Simulation summary

crystal & system & functional & remark & segregation energy from substitutional solution in the NiSi bulk (negative when the solute is bound) [eV] \\
\hline
Cl substituting for Si at the (011) twin boundary in MnP-type NiSi & substituting for Si 2.0 Å from the boundary plane, one solute atom per 0.66 nm² & r2SCAN meta-GGA & not checked against measurements & -0.37 \\